Computed values

Crystal	Method	Remark	Result
amorphous Si-N (24 at.% N, balance Si, 2.615 g/cc)	r2SCAN+rVV10	a learned potential made the glass	Cahill minimum lattice thermal conductivity at 300 K 1.2 W/(m K); Cahill minimum lattice thermal conductivity κ_min at high temperature 1.6 W/(m K); longitudinal speed of sound 8.45 km/s; transverse elastic wave velocity 4.81 km/s
amorphous Te0.46Ga0.27Si0.19Sb0.08	r2SCAN+rVV10	a learned potential made the glass; this method failed its lab check; its conductivities tend to be low	k_AF (T = 600 K) 0.159 W/(m K)
amorphous In95Al5 oxide	r2SCAN+rVV10	a learned potential made the glass	Cahill minimum lattice thermal conductivity at 300 K 0.88 W/(m K); Cahill minimum lattice thermal conductivity κ_min at high temperature 0.98 W/(m K); longitudinal speed of sound 4.89 km/s; transverse elastic wave velocity 2.47 km/s
amorphous silicon aluminum oxynitride (Si0.95Al0.05O1.05N0.617)	r2SCAN	a learned potential made the glass	formation energy per atom (ΔE_f) -2.112 eV per atom